Calculated properties

HfVNb2N4 [P-6m2, hexagonal] by DFT-PBEsol → lowest zone-centre optic mode frequency (negative when imaginary) 110.6 cm-1, phonon-limited basal-plane resistivity at 300 K 21.05 uOhm cm, ρ_c (phonon-limited, 300 K) 182.8 uOhm cm, λ_ep 0.213, electron mean free path at 300 K 8.398 nm